DFT results

With SevenNet-0 (machine-learned potential), we obtain for TaVN₂ [P6̄m2] an arithmetic mean of the Voigt and Reuss shear moduli of 92.84 GPa, an aggregate Young's modulus Y (VRH) of 256.8 GPa, a C11 of 569.8 GPa, a C12 of 354.1 GPa, a C13 of 165.7 GPa and a C33 of 777.6 GPa. With PBE, we obtain for Ga4AsP3 [P-43m] an arithmetic mean of the Voigt and Reuss shear moduli of 48.43 GPa, an aggregate Young's modulus Y (VRH) of 118.8 GPa, an enthalpy of mixing ΔH_mix from the F4̄3m end members GaP and GaAs of 7.358 meV per atom, a ν (Hill average) of 0.227, a H_V (empirical estimate) of 7.313 GPa and a speed of sound (longitudinal, polycrystalline) of 5.639 km s⁻¹. Calculations on InSbSeTe₂ [R3m] with PBE+D3(BJ) yield an arithmetic mean of the Voigt and Reuss shear moduli of 10.98 GPa, an aggregate Young's modulus Y (VRH) of 29.97 GPa, a C11 of 72.25 GPa, a C12 of 33.56 GPa, a C13 of 26.42 GPa and a C33 of 37.82 GPa. With r²SCAN+D3(BJ), we obtain for HfPtS₄ [C2/m] an arithmetic mean of the Voigt and Reuss shear moduli of 19.53 GPa, an aggregate Young's modulus Y (VRH) of 49.92 GPa and a ν (Hill average) of 0.278. With optB88-vdW, we obtain for SnPbGe2Se4 [P4/mmm] an arithmetic mean of the Voigt and Reuss shear moduli of 31.82 GPa, an aggregate Young's modulus Y (VRH) of 79.16 GPa, a largest normal-mode wavenumber at the simulation cell's Brillouin-zone center of 131.3 cm⁻¹, a ν (Hill average) of 0.244, a speed of sound (longitudinal, polycrystalline) of 3.934 km s⁻¹ and a transverse sound velocity v_t of the polycrystalline aggregate of 2.290 km s⁻¹. With PET-OMAD-S (machine-learned potential), we obtain for Cd₂AsP₃ [C2] an arithmetic mean of the Voigt and Reuss shear moduli of 24.69 GPa, an aggregate Young's modulus Y (VRH) of 63.18 GPa, a largest normal-mode wavenumber at the simulation cell's Brillouin-zone center of 442.6 cm⁻¹, an enthalpy of mixing ΔH_mix from the I4122 end members CdAs₂ and CdP₂ of 10.03 meV per atom, a ν (Hill average) of 0.280 and a speed of sound (longitudinal, polycrystalline) of 4.082 km s⁻¹. Calculations on In₂Ga₃AlAsP₅ [P1] with GFN1-xTB (tight binding) yield an arithmetic mean of the Voigt and Reuss shear moduli of 32.90 GPa, an aggregate Young's modulus Y (VRH) of 85.36 GPa, a largest normal-mode wavenumber at the simulation cell's Brillouin-zone center of 390.0 cm⁻¹, a ν (Hill average) of 0.297, a H_V (empirical estimate) of 4.968 GPa and a speed of sound (longitudinal, polycrystalline) of 5.250 km s⁻¹. Calculations on Al4SbAs2P [P-42m] with GFN1-xTB (tight binding) yield an arithmetic mean of the Voigt and Reuss shear moduli of 25.36 GPa, an aggregate Young's modulus Y (VRH) of 67.88 GPa and a largest normal-mode wavenumber at the simulation cell's Brillouin-zone center of 391.5 cm⁻¹. Calculations on MoGeSi [Cmcm] with PBE yield an arithmetic mean of the Voigt and Reuss shear moduli of 154.8 GPa and an aggregate Young's modulus Y (VRH) of 362.1 GPa. With PBEsol, we obtain for KNaLi₆Pb₂O₈ [P1] an arithmetic mean of the Voigt and Reuss shear moduli of 30.87 GPa, an aggregate Young's modulus Y (VRH) of 79.53 GPa, a largest normal-mode wavenumber at the simulation cell's Brillouin-zone center of 594.7 cm⁻¹, a ν (Hill average) of 0.288, a speed of sound (longitudinal, polycrystalline) of 4.563 km s⁻¹ and a transverse sound velocity v_t of the polycrystalline aggregate of 2.489 km s⁻¹. Calculations on Sr₂HfZrO₆ [C2/m] with MACE-MPA-0 (machine-learned potential) yield an arithmetic mean of the Voigt and Reuss shear moduli of 83.61 GPa, an aggregate Young's modulus Y (VRH) of 212.4 GPa, a largest normal-mode wavenumber at the simulation cell's Brillouin-zone center of 762.6 cm⁻¹, an enthalpy of mixing ΔH_mix from the Imma end members SrHfO₃ and SrZrO₃ of 1.079 meV per atom, a ν (Hill average) of 0.271 and a speed of sound (longitudinal, polycrystalline) of 6.477 km s⁻¹. Calculations on Ni₆In₂BiSb [Pmm2] with PET-OMat-S (machine-learned potential) yield an arithmetic mean of the Voigt and Reuss shear moduli of 43.50 GPa, an aggregate Young's modulus Y (VRH) of 116.1 GPa and a ν (Hill average) of 0.335.